Compound; System; Functional; Remark; Segregation energy at the most stable site, relative to a substitutional site in bulk NiSi (negative = favorable segregation) [eV]
Co substituting for Ni at the (101) twin boundary in MnP-type NiSi; one solute atom per 1.01 nm²; r2SCAN; not checked against measurements; 0.08